Simulation summary

r2SCAN gives bromine incorporated on the selenium sublattice (Br_Se) in a sheet of ScSbSeTe2 (1/4 substitution) (remark: doubtful) a vacuum work function of 4.11 eV.
HSE06 gives the (10-10) surface of Ga5Sr (P6/mmm, hexagonal) (d_slab = 11.8 Å) (remark: doubtful: it includes the strain energy of another functional's geometry) a surface energy γ of 0.78 J/m2.
vdW-DF3-opt2 predicts that a neutral B interstitial in Ti4NiAl7 (Immm) (36-atom cell) has a mean density of states in a window of roughly ±0.4 eV centred on EF of 0.536 states/eV per atom.
optB88-vdW predicts that the (001) surface of AlAg8 (I4/mmm, tetragonal) (d_slab = 4.1 Å) (remark: doubtful: it includes the strain energy of another functional's geometry) has a surface energy γ of 1.19 J/m2.